DFT results

C32H16Cl2GeN8 (P-1, #2) by r2SCAN+rVV10 => electron effective mass at 20° from the b axis 1.4 m₀, electron m* at 19° relative to the a–b plane normal 2.7 m₀, CB effective mass m_e* at 6° from the a* direction 16 m₀
Ta3I7 (Cmce) by r2SCAN+rVV10 => electron effective mass along [100] 2.5 m₀, electron effective mass along c 4.8 m₀, b-axis electron effective mass 5.8 m₀